Computed values

| formula | theory | result |
|---|---|---|
| F-43m GaAs(110)/R-3m CuAlO2(01-12) | r²SCAN+rVV10 with HSE06 band edges | Ev(GaAs) - Ev(CuAlO2) 1.07 eV; Ec(GaAs) - Ec(CuAlO2) -1.12 eV |
| Fm-3m Ir(110)/P42/mnm SnO2(100) interface | r²SCAN+rVV10 | smallest cross-interface atomic separation 1.95 Å; dipole-induced potential shift at the interface -1.66 eV |